Computed values

Compound; Space group; System; Method; On-site force constant of Pb (in any direction) [eV/Å²]
3C-SiC; F-43m; Pb on C's site, neutral; HSE06; 26.1